{"formula": "Au3Li2La", "sg": "P4/mmm", "xc": "HSEsol", "calculated electronic band gap [eV]": 0.0}
{"formula": "AlCu3Nb2", "sg": "P63/mmc", "xc": "DFT-PBEsol", "average volume per atom [Å3/atom]": 14}